DFT results

We ran r²SCAN on SnTaGe2 (space group P3m1) and found that its crystallographic density Dx is 7.798 g/cm^3, its average nearest-neighbor distance ⟨dNN⟩ is 2.618 Å, its length of lattice vector a is 4.323 Å, its c lattice constant is 17.57 Å and its Ta-site bond length averaged over the 4 nearest neighbours is 2.618 Å. We ran r²SCAN on O4ScV (space group Cmcm) and found that its crystallographic density Dx is 3.401 g/cm^3, its average nearest-neighbor distance ⟨dNN⟩ is 1.767 Å, its length of lattice vector a is 5.682 Å, its b lattice parameter is 8.430 Å, its c lattice constant is 6.519 Å and its Sc-site bond length averaged over the 6 nearest neighbours is 2.118 Å. In the lab, O4ScV (I41/amd) shows a density of 3600 kg/m³. We ran r²SCAN on AlNaS4Zn2 (space group I-42m) and found that its crystallographic density Dx is 3.045 g/cm^3, its average nearest-neighbor distance ⟨dNN⟩ is 2.329 Å, its length of lattice vector a is 5.709 Å, its c lattice constant is 10.34 Å and its Zn-site bond length averaged over the 4 nearest neighbours is 2.369 Å. We ran rVV10 on Br3ClSe4V4 (space group Cm) and found that its crystallographic density Dx is 4.756 g/cm^3, its average nearest-neighbor distance ⟨dNN⟩ is 2.506 Å, its length of lattice vector a is 12.20 Å, its b lattice parameter is 7.330 Å, its c lattice constant is 8.680 Å and its β (conventional cell) is 134.3 °. We ran r²SCAN on AuCaPt2Y2 (space group I4mm) and found that its crystallographic density Dx is 10.18 g/cm^3, its average nearest-neighbor distance ⟨dNN⟩ is 2.978 Å, its length of lattice vector a is 4.962 Å, its c lattice constant is 21.33 Å, its average distance between Au and its 13 nearest neighbours is 3.226 Å and its average distance between Pt and its 13 nearest neighbours is 3.216 Å. We ran r²SCAN on CuPdSnZr (space group F-43m) and found that its crystallographic density Dx is 9.153 g/cm^3, its average nearest-neighbor distance ⟨dNN⟩ is 2.818 Å, its length of lattice vector a is 6.508 Å and its Zr-site bond length averaged over the 8 nearest neighbours is 2.818 Å. When BiP4Sb3Se4 (space group P1) is calculated with r2SCAN+D3(BJ), the crystallographic density Dx is 4.955 g/cm^3, the average nearest-neighbor distance ⟨dNN⟩ is 2.363 Å, the length of lattice vector a is 6.246 Å, the b lattice parameter is 7.598 Å, the c lattice constant is 8.206 Å and the average distance from the Se site to its first coordination shell is 2.281 Å. We ran r²SCAN on ordered BeTe0.75Se0.25 (space group Amm2) and found that its crystallographic density Dx is 4.642 g/cm^3, its average nearest-neighbor distance ⟨dNN⟩ is 2.349 Å, its length of lattice vector a is 3.930 Å, its b lattice parameter is 9.631 Å, its c lattice constant is 9.409 Å and its average distance between Se and its 4 nearest neighbours is 2.298 Å. When Cl6CsInPb (space group P312) (-2.4% strain applied along the [11-20] axis) is calculated with HSE06, the crystallographic density Dx is 3.271 g/cm^3, the average nearest-neighbor distance ⟨dNN⟩ is 2.685 Å, the shortest Pb–neighbor distance in the first coordination shell is 2.886 Å, the longest Pb–X distance (X = first-shell neighbor) is 2.925 Å and the average transverse strain is 1.053 %. When As2S3 (space group Pmn21) is calculated with rVV10, the crystallographic density Dx is 3.080 g/cm^3, the average nearest-neighbor distance ⟨dNN⟩ is 2.318 Å, the length of lattice vector a is 11.52 Å, the b lattice parameter is 5.339 Å, the c lattice constant is 4.315 Å and the As-site bond length averaged over the 3 nearest neighbours is 2.327 Å. As measured, As2S3 (orpiment, P21/c) has a density of 3.49 g/cm³ (from X-ray cell). We ran r²SCAN on Bi4P2SSe3 (space group Cm) and found that its crystallographic density Dx is 7.101 g/cm^3, its average nearest-neighbor distance ⟨dNN⟩ is 2.577 Å, its length of lattice vector a is 10.97 Å, its b lattice parameter is 4.084 Å, its c lattice constant is 13.17 Å and its β (conventional cell) is 112.4 °. We ran r²SCAN on Al2In3Ta3 (space group P-62m) and found that its crystallographic density Dx is 10.47 g/cm^3, its average nearest-neighbor distance ⟨dNN⟩ is 2.821 Å, its length of lattice vector a is 7.543 Å, its c lattice constant is 3.029 Å and its Ta-site bond length averaged over the 12 nearest neighbours is 2.951 Å. When Al2C (space group P-3m1) is calculated with r²SCAN, the crystallographic density Dx is 2.467 g/cm^3, the average nearest-neighbor distance ⟨dNN⟩ is 2.239 Å, the length of lattice vector a is 2.607 Å, the c lattice constant is 15.09 Å and the C-site bond length averaged over the 3 nearest neighbours is 1.505 Å. When C5NbSi4 (space group I-4) is calculated with r²SCAN, the crystallographic density Dx is 3.959 g/cm^3, the average nearest-neighbor distance ⟨dNN⟩ is 1.913 Å, the length of lattice vector a is 7.033 Å, the c lattice constant is 4.499 Å and the Nb-site bond length averaged over the 4 nearest neighbours is 2.083 Å. We ran r²SCAN on Cu8NiRu3 (space group P-3m1) and found that its crystallographic density Dx is 10.02 g/cm^3, its average nearest-neighbor distance ⟨dNN⟩ is 2.536 Å, its length of lattice vector a is 5.126 Å, its c lattice constant is 6.337 Å and its Ru-site bond length averaged over the 12 nearest neighbours is 2.588 Å. We ran r²SCAN on LaOsSi3 (space group I4mm) and found that its crystallographic density Dx is 7.478 g/cm^3, its average nearest-neighbor distance ⟨dNN⟩ is 2.522 Å, its length of lattice vector a is 4.283 Å, its c lattice constant is 10.01 Å and its Os-site bond length averaged over the 5 nearest neighbours is 2.379 Å. We ran r2SCAN+rVV10 on MoSSe (space group P21/m) and found that its crystallographic density Dx is 5.811 g/cm^3, its average nearest-neighbor distance ⟨dNN⟩ is 2.449 Å, its length of lattice vector a is 5.904 Å, its b lattice parameter is 3.229 Å, its c lattice constant is 6.205 Å and its β (conventional cell) is 90.45 °. When Nb5RuCN5 (space group P3m1) is calculated with r²SCAN, the crystallographic density Dx is 8.245 g/cm^3, the average nearest-neighbor distance ⟨dNN⟩ is 2.198 Å, the length of lattice vector a is 2.974 Å, the c lattice constant is 17.03 Å and the Ru-site bond length averaged over the 6 nearest neighbours is 2.266 Å. We ran r²SCAN on Sr2GeO4 (space group I4/mmm) and found that its crystallographic density Dx is 5.703 g/cm^3, its average nearest-neighbor distance ⟨dNN⟩ is 2.074 Å, its length of lattice vector a is 3.835 Å, its c lattice constant is 12.35 Å and its Ge-site bond length averaged over the 6 nearest neighbours is 1.911 Å. When Au2MoPt2 (space group P-3m1) is calculated with r²SCAN, the crystallographic density Dx is 17.99 g/cm^3, the average nearest-neighbor distance ⟨dNN⟩ is 2.758 Å, the length of lattice vector a is 2.811 Å, the c lattice constant is 11.87 Å and the Pt-site bond length averaged over the 12 nearest neighbours is 2.824 Å. We ran r²SCAN on CoLa3Sb (space group Pm-3m) and found that its crystallographic density Dx is 6.764 g/cm^3, its average nearest-neighbor distance ⟨dNN⟩ is 2.855 Å, its length of lattice vector a is 5.274 Å and its Co-site bond length averaged over the 6 nearest neighbours is 2.637 Å. When Br4Cs2I2MnSr (space group I4/mmm) is calculated with HSE06, the crystallographic density Dx is 4.068 g/cm^3, the average nearest-neighbor distance ⟨dNN⟩ is 3.038 Å, the length of lattice vector a is 8.045 Å, the c lattice constant is 12.38 Å, the average distance between Br and its 2 nearest neighbours is 2.844 Å and the average distance between I and its 2 nearest neighbours is 3.096 Å. We ran r²SCAN on La4O9Sr3 (space group R3) and found that its crystallographic density Dx is 5.367 g/cm^3, its average nearest-neighbor distance ⟨dNN⟩ is 2.361 Å, its length of lattice vector a is 6.197 Å, its c lattice constant is 26.86 Å and its average distance between Sr and its 3 nearest neighbours is 2.469 Å. We ran PBEsol on Al4Ni3Sc (space group Im-3m) and found that its crystallographic density Dx is 5.028 g/cm^3, its average nearest-neighbor distance ⟨dNN⟩ is 2.603 Å, its length of lattice vector a is 6.012 Å, its average distance between Sc and its 8 nearest neighbours is 2.603 Å and its average distance between Ni and its 8 nearest neighbours is 2.603 Å. We ran r²SCAN on Al3GaN3P (space group Pm) and found that its crystallographic density Dx is 3.688 g/cm^3, its average nearest-neighbor distance ⟨dNN⟩ is 1.964 Å, its length of lattice vector a is 4.581 Å, its b lattice parameter is 3.292 Å, its c lattice constant is 6.676 Å and its β (conventional cell) is 90.50 °. When AgAuIn (space group Ima2) is calculated with PBEsol, the crystallographic density Dx is 12.20 g/cm^3, the average nearest-neighbor distance ⟨dNN⟩ is 2.772 Å, the length of lattice vector a is 5.520 Å, the b lattice parameter is 7.830 Å, the c lattice constant is 5.287 Å and the Au-site bond length averaged over the 15 nearest neighbours is 3.230 Å. When Bi2GeS (space group I-42d) is calculated with r²SCAN, the crystallographic density Dx is 6.319 g/cm^3, the average nearest-neighbor distance ⟨dNN⟩ is 2.806 Å, the length of lattice vector a is 6.151 Å, the c lattice constant is 14.52 Å and the Bi-site bond length averaged over the 4 nearest neighbours is 2.834 Å. When Mo3SSe3Te2 (space group P3m1) is calculated with r2SCAN+rVV10, the crystallographic density Dx is 6.886 g/cm^3, the average nearest-neighbor distance ⟨dNN⟩ is 2.557 Å, the length of lattice vector a is 3.355 Å, the c lattice constant is 20.09 Å and the Mo-site bond length averaged over the 6 nearest neighbours is 2.589 Å. We ran r²SCAN on CNNb2W2 (space group I-4m2) and found that its crystallographic density Dx is 12.56 g/cm^3, its average nearest-neighbor distance ⟨dNN⟩ is 2.148 Å, its length of lattice vector a is 4.342 Å, its c lattice constant is 8.127 Å and its Nb-site bond length averaged over the 3 nearest neighbours is 2.174 Å. We ran PBEsol on Cr2MoRu (space group R-3m) and found that its crystallographic density Dx is 9.716 g/cm^3, its average nearest-neighbor distance ⟨dNN⟩ is 2.555 Å, its length of lattice vector a is 4.175 Å, its c lattice constant is 10.23 Å and its Ru-site bond length averaged over the 8 nearest neighbours is 2.556 Å. When Al2Te4Zn (space group P-42m) is calculated with r²SCAN, the crystallographic density Dx is 4.853 g/cm^3, the average nearest-neighbor distance ⟨dNN⟩ is 2.647 Å, the length of lattice vector a is 5.943 Å, the c lattice constant is 6.100 Å and the Te-site bond length averaged over the 3 nearest neighbours is 2.650 Å. When Al2Te4Zn (chalcopyrite type, I-4) is measured, the density is 4.91 g/cm³ (experimental density). We ran PBEsol on Ba2HfP4Zr (space group P2/m) and found that its crystallographic density Dx is 5.856 g/cm^3, its average nearest-neighbor distance ⟨dNN⟩ is 2.775 Å, its length of lattice vector a is 6.778 Å, its b lattice parameter is 3.904 Å, its c lattice constant is 7.505 Å and its β (conventional cell) is 107.4 °.